{"formula": "a-In-Ga-O (cation ratio In:Ga = 3:1)", "case": "In atom (bonded to 6 O; 3.72 Å from the defect) at interstitial H (charge -1; as H on metal; nearest metals Ga at 1.5 Å, Ga at 3.0 Å, In at 3.0 Å, Ga at 3.1 Å and Ga at 3.2 Å)", "xc": "LAK on r²SCAN geometries", "remark": "such values missed their lab check, which had only other elements; a learned potential made the glass; usually not the lowest form at this charge", "¹¹⁵In C_Q [MHz]": -309}
{"formula": "gas-phase dissociative ionization e⁻ + ZnCl(dmae) → Zn(dmae)⁺ + Cl + 2 e⁻", "case": "dmae: 2-dimethylaminoethoxo", "xc": "B2GP-PLYP-D3(BJ)//ωB97X-D3(BJ)", "remark": "not checked against measurements", "minimum energy thermochemically required for the reaction at 0 K [eV]": 11.19}
{"formula": "CCHCHC on Mo(110)", "xc": "r²SCAN+rVV10//rev-vdW-DF2", "remark": "the same calculation in rev-vdW-DF2 missed its lab check", "E_f (vs. CH4(g), H2(g)) [eV]": 3.38}
{"formula": "(Mg, Si) co-doped layered hexagonal AlN with 4.17% Mg and 4.17% Si on the cation sites, layers held flat", "case": "zero stress, one Al44Mg2Si2N48 special quasirandom structure (SQS)", "xc": "r²SCAN+rVV10", "remark": "not checked against measurements", "cell length a [angstrom]": 3.292, "cell parameter c [angstrom]": 4.136}
{"formula": "Ni2Si", "sg": "Pnma", "case": "F at a vacancy trap on the Si sublattice, F neighboring 10 Ni, incl. Si vacancy formation, μ_F from HF with H2 as product, μ_Si from pure Si", "xc": "PBEsol on rescaled r²SCAN geometries", "remark": "not checked against measurements", "dissolution energy neglecting zero-point vibrations [eV]": 4.30, "solution energy E_sol with r²SCAN ZPE [eV]": 4.21}
{"formula": "wz-AlN with a cation-site Lu concentration of 16.7%", "case": "uniform switching path through layered-hexagonal, (0001) film, ε_biax = 0%, one quasirandom Al40Lu8N48 cell", "xc": "LDA", "remark": "not checked against measurements", "polarization switching barrier [meV per formula unit]": 345.8, "total energy change on polarization reversal with the dopant configuration frozen [meV per formula unit]": 2.6, "Psp (half the switching charge along c) [μC cm⁻²]": 122.7}
{"formula": "LuRhGe", "sg": "Pnma", "case": "r2SCAN-relaxed structure, b < a < c", "xc": "LAK", "ρ₀λ product along a (constant mean free path approximation) [×10⁻¹⁶ Ω m²]": 32.6, "ρλ along the b axis at constant λ [×10⁻¹⁶ Ω m²]": 18.1, "resistivity–mean free path product for transport along c, constant-λ approximation [×10⁻¹⁶ Ω m²]": 27.6, "ρλ (constant λ, from direction-averaged σ) [×10⁻¹⁶ Ω m²]": 24.6}
{"formula": "Ar–Cd pair (neutral atoms, isolated)", "case": "state: lowest found, energy reference: free atoms", "xc": "scalar-relativistic CCSD(T)", "remark": "not checked against measurements", "interatomic potential energy U(r) at r = 0.8 Å [eV]": 326.8, "interatomic potential energy U(r) at r = 0.9 Å [eV]": 203.7, "interatomic potential energy U(r) at r = 1 Å [eV]": 132.7, "interatomic potential energy U(r) at r = 1.1 Å [eV]": 89.38, "interatomic potential energy U(r) at r = 1.2 Å [eV]": 61.36, "interatomic potential energy U(r) at r = 1.3 Å [eV]": 42.52}
{"formula": "gaseous C2HF5", "case": "name: pentafluoroethane", "xc": "r²SCAN-D4//ωB97X-D3(BJ)", "remark": "not checked against measurements; the ion is at best metastable", "adiabatic EA with a considerably stretched optimized anion [eV]": -0.59, "anion vertical detachment energy (anion greatly stretched) [eV]": 2.45}
{"formula": "Pd3Ga7", "sg": "Im-3m", "case": "r2SCAN lattice parameters and atomic positions", "xc": "r2SCAN", "resistivity–mean free path product, constant-λ approximation [×10⁻¹⁶ Ω m²]": 17.5}
{"formula": "c-Si", "case": "S_Si-V_Si pair, charge -1, spin 1/2, about Cs symmetry, nucleus: Si with 3 Si at 2.36 to 2.43 Å, with the most spin, mean of 2 alike", "xc": "HSE06", "remark": "sensitive to the k-mesh", "∫(ρ↑ − ρ↓) dV over the atom's Voronoi cell [electrons]": 0.242, "spin-up minus spin-down s occupation in the atom's PAW sphere [electrons]": 0.057, "p-orbital spin population in the atom's PAW sphere [electrons]": 0.065}
{"formula": "V_O in a-In-Ga-Zn-O (In:Ga:Zn = 1:2:1)", "case": "mean of O bonded to 2 Ga and 2 Zn", "xc": "r2SCAN", "remark": "a learned potential made the glass; not checked against measurements", "ΔE vs the average O site for the +2 charge state [eV]": -0.05}
{"formula": "gaseous Si(OMe)3(OEt)⁺", "case": "doublet, cation of: ethoxytrimethoxysilane", "xc": "ωB97X-D3(BJ)", "highest Hirshfeld spin population on any one OMe ligand": 0.02, "OEt Hirshfeld spin population": 0.91}
{"formula": "4H-SiC", "case": "P_Si-H_i pair, 4H polytype, charge 0, Cs symmetry, atom: the defect's P, with 1 H and 4 C as neighbours", "xc": "r2SCAN", "largest eigenvalue of the on-site force-constant matrix (all other atoms held fixed) [eV/Å²]": 32.3, "intermediate principal value of the onsite force-constant tensor Φii (all other atoms clamped) [eV/Å²]": 32.0, "on-site force constant along the softest direction (all other atoms fixed) [eV/Å²]": 17.6}
{"formula": "gas-phase dissociative ionization e⁻ + GeH2(iPr) → GeH(iPr) + H⁺ + 2 e⁻", "xc": "r²SCAN-D4//ωB97X-D3(BJ)", "remark": "not checked against measurements", "minimum energy thermochemically required for the reaction at 0 K [eV]": 16.17}
{"formula": "amorphous InGaZnO4 with an areal OH density of 6.9 groups/nm²", "case": "reaction O-H* + Si2Cl6 → O-Si(SiCl3)Cl2* + HCl (first ligand exchange; SiCl3 = trichlorosilyl), surface cell area 1.16 nm²", "xc": "transition-state theory on r²SCAN+rVV10", "remark": "this method missed its lab check on barriers; a barrierless path may exist; a more strongly bound state lies off this path; one patch of a glass that a learned potential made; the products lie above the transition state", "base-10 logarithm of the rate constant (s⁻¹) at 100 °C, with the adsorbed state as the initial state": 7.6, "base-10 logarithm of the rate constant (s⁻¹) at 200 °C, with the adsorbed state as the initial state": 8.6, "base-10 logarithm of the rate constant (s⁻¹) at 300 °C, with the adsorbed state as the initial state": 9.3, "base-10 logarithm of the rate constant (s⁻¹) at 400 °C, with the adsorbed state as the initial state": 9.8}
{"formula": "OSG network (SiCOH) of composition Si27C18O45H54 with 1.5 silicon atoms per CH3 group", "case": "one HF molecule, bottleneck of one cell, d(center–nearest atom) = 1.49 Å in the unperturbed host, guest–host d_min = 1.56 Å for H···O", "xc": "transition-state theory on r²SCAN+rVV10", "remark": "not checked against measurements; the glass is a bond-switching model; may hold only below about 10^3 Pa; what the saddle joins is unconfirmed; a lower path may be missing; the top is approximate, as no saddle converged; uncertain by an order of magnitude or more; a real film may be far more permeable", "log10 of that cell's dilute-gas permeability in mol/(m s Pa) at 25 °C": -14.2}
{"formula": "reactant complex of the gas-phase reaction Hf(CH3)2Cp2 + Si(OH)2(OSiH3)2 → Hf(OSi(OH)(OSiH3)2)(CH3)Cp2 + CH4", "case": "singlet; second reactant: a molecular model of a geminal silanol; surface modeled: silica", "xc": "ωB97X-D3(BJ)", "S_rel (298 K, 1 bar, separated reactants as zero) [J/(mol K)]": -199.6, "q_Hirshfeld (first reactant fragment) [e]": 0.05}
{"formula": "the gas-phase dissociative ionization e⁻ + Al(iPr)Cl2 → AlCl2 + iPr⁺ + 2 e⁻", "xc": "ωB97M-V//ωB97X-D3(BJ)", "remark": "not checked against measurements", "minimum energy thermochemically required for the reaction at 0 K [eV]": 10.44}
{"formula": "gas-phase reaction Ti(N(CH3)2)4 + Si(OH)(NH2)3 → Ti(OSi(NH2)3)(N(CH3)2)3 + HN(CH3)2", "case": "second reactant: a molecular model of a silanol on nitride; surface modeled: silicon nitride", "xc": "PW6B95-D3(BJ)//ωB97X-D3(BJ)", "remark": "not checked against measurements", "Δ‡H at 298 K (singlet PES, referenced to separated reactants) [kJ mol⁻¹]": -22.4}
{"formula": "vapor-phase H2O addition to MoO2Br2 producing MoO(OH)2Br2", "xc": "CCSD(T)//ωB97X-D3(BJ)", "remark": "not checked against measurements; its basis overbinds saddles with such heavy atoms, so the barrier is probably too low", "Δ‡H at 298 K (singlet PES, referenced to separated reactants) [kJ mol⁻¹]": 84.7}
{"formula": "amorphous Si3N4 surface with 4.3 F/nm² and 4.3 NH/nm²", "case": "etch step (*N)3SiF + HF(g) + H2O(g) → (*N)2SiF2 + *NH + H2O(g) (HF breaking the Si-N back bond, with H2O as the proton's relay), Si site with initial bond lengths Si-F 1.58 Å and Si-N 1.73, 1.77, 1.80 Å, breaking the 1.77 Å bond, 1.16 nm² cell", "xc": "transition-state theory on rev-vdW-DF2//r²SCAN+rVV10", "remark": "r2SCAN+rVV10 missed its lab check on barriers; its edge-sharing tetrahedra may be unusually reactive; one patch of a glass that a learned potential made; one site of one small amorphous model; the surface is metastable, as it has a lower form", "log10 of the forward rate constant (s⁻¹) at 25 °C, starting from the adsorbed reactant": -6.5, "log10 of the forward rate constant (s⁻¹) at 250 °C, starting from the adsorbed reactant": 1.2, "log10 of the forward rate constant (s⁻¹) at 600 °C, starting from the adsorbed reactant": 5.2}
{"formula": "reaction Sc(acac)3(g) + 3 [Al(CH3)2Cl]2(g) → Al3Sc(s) + 3 Al(acac)Cl2(g) + 4 CH3CCH(g) + 10 H2(g)", "case": "acac: acetylacetonate", "xc": "ωB97M-V with measured sublimation enthalpies and rev-vdW-DF2's formation energy of the solid", "remark": "this method missed its lab check", "change in enthalpy on reaction, ΔH, at 298 K [eV]": 13.24}
{"formula": "F dopant at the O site of amorphous Ga-Zn-O with cation ratio Ga:Zn = 1:2", "case": "site: O, original coordination: 4 Zn (1.90, 1.92, 1.95, 2.04 Å)", "xc": "HISS", "remark": "a learned potential made the glass; not checked against measurements; one site in one model", "incorporation energy of ½F2 into the O vacancy (initial charge 0, final charge +1, Fermi energy at the CBM, negative if exothermic) [eV]": -3.97, "incorporation energy of ½F2 into the O vacancy (initial charge +2, final charge +1, Fermi energy at the CBM, negative if exothermic) [eV]": -5.29}
{"formula": "single Ru adatom on one pseudomorphic layer of Ta grown on W(110)", "xc": "r²SCAN+rVV10", "remark": "the added element's arrangement is assumed", "closest Ta separation at the diffusion saddle point (lowest-barrier hop) [angstrom]": 2.37, "perpendicular height at the transition state for the most favourable hop, referenced to the clean surface's highest atom [angstrom]": 1.86, "Bader charge at the saddle point of the lowest-barrier hop [e]": -0.86, "unsigned Hirshfeld spin moment of the adatom in the transition state for the easiest hop [μB]": 0.00}
{"formula": "W2C", "sg": "P-31m", "case": "interstitial Si", "xc": "r2SCAN", "q_Bader(Si) [e]": 0.50, "local magnetic moment on Si [μB]": 0.0, "defect relaxation volume [Å³]": 12.3, "nearest Si–C separation [angstrom]": 1.94, "nearest Si–W separation [angstrom]": 2.39}
{"formula": "a-Ga-Zn-O (cation ratio Ga:Zn = 1:1)", "case": "Zn atom (neighbours O at 1.88, 1.90, 2.05 and 2.23 Å; nearest metal Zn at 3.01 Å; 3.4 Å from the defect) at an O vacancy holding one H (charge 0; as H on metal; the missing O was bonded to 2 Ga and 1 Zn; nearest metals Zn at 1.8 Å, Ga at 1.9 Å, Zn at 2.5 Å, Ga at 2.8 Å and Ga at 3.3 Å)", "xc": "r2SCAN", "remark": "a learned potential made the glass; this form is never the stable one in HSE06", "s-like net spin within the atom's PAW radius [electrons]": 0.002, "p-orbital spin population in the atom's PAW sphere [electrons]": 0.001, "d-orbital spin population in the atom's PAW sphere [electrons]": 0.002}
{"formula": "gas-phase reaction AlH2(CH3O) → AlH3 + HCHO", "xc": "r²SCAN+rVV10//PBE0-D3(BJ)", "remark": "the same calculation in ωB97M-V missed its lab check on main-group barriers; the saddle lies below the separated products", "activation enthalpy at 298 K (one step) [kJ mol⁻¹]": 176.9}
{"formula": "complexation equilibrium [Cd(H2O)7]²⁺ + HPO4²⁻ ⇌ [Cd(HPO4)(H2O)5] + 2 H2O in water", "case": "ligand, in any protonation state: phosphate", "xc": "r²SCAN-D4/SMD//B3LYP-D4 with 12 explicit outer waters", "remark": "the same calculation in ωB97M-V/SMD missed its lab check; the method's mean absolute error on like measurements is 1.9 log units", "lg K for complex formation at 25 °C": 4.6}
{"formula": "amorphous Al2O3 with 7.2 OH per nm²", "case": "reaction O-H* + SiMe2(nBu)(NMe2) → O-SiMe2(nBu)* + HNMe2 (SiMe2(nBu)(NMe2) = butyl(dimethylamino)dimethylsilane), 2.22 nm² cell, gas at 10 Pa", "xc": "transition-state theory on HSE06-D3(BJ)//r²SCAN+rVV10", "remark": "r2SCAN+rVV10 missed its lab check on sticking probabilities; a lower path may exist; one patch of a glass that a learned potential made; the slab has a lower form", "log10(r_net / s⁻¹) per site at 150 °C, competing reactions neglected": -1.1, "log10(r_net / s⁻¹) per site at 250 °C, competing reactions neglected": -1.8, "log10(r_net / s⁻¹) per site at 350 °C, competing reactions neglected": -2.2, "log10(r_net / s⁻¹) per site at 450 °C, competing reactions neglected": -2.6}
{"formula": "Ge", "sg": "Fd-3m", "case": "in compression along [111], other stresses relaxed", "xc": "RPBE", "compressive Cauchy stress at a compressive strain of 12% [GPa]": 14.4, "compressive Cauchy stress at a compressive strain of 14% [GPa]": 16.0, "compressive Cauchy stress at a compressive strain of 16% [GPa]": 16.8, "compressive Cauchy stress at a compressive strain of 18% [GPa]": 16.4}
{"formula": "CH3CH2CH3 on Rh(111)", "xc": "rev-vdW-DF2", "d(C–C) in the adsorbate [angstrom]": 1.52}